{"compound": "monoclinic AlAgMgTe3", "space_group": "Cm", "method": "GGA-PBEsol", "bulk elastic modulus [GPa]": 44}